Crystal & Symmetry & Theory & Mean bond length at the In site for 7-fold coordination [angstrom] \\
\hline
InBi$_{3}$Ta$_{4}$O$_{16}$ & P1 & DFT (r2SCAN) & 2.355 \\